DFT results

1. wolfram (space group Pm$\bar{3}$n), A15 structure, in tension along [111], other stresses relaxed: GGA-PBEsol (remark: the same calculation in r2SCAN missed its lab check; the structure may change to another form before the highest stress; the functionals may not fail in the same way) theoretical tensile strength, taken at the first true-stress peak 31.3 GPa
2. the Σ51 (117)[1-10] symmetric tilt grain boundary in fcc Cu, pulled along its normal at 0 K with the lateral lattice held, 48-site bicrystal 2.5 Å across at its narrowest with boundaries 12 Å apart, 450 eV cutoff: GGA-PBEsol (remark: not checked against measurements; usually a few % past an instability) ideal tensile strength (ITS, max. normal stress) 18.7 GPa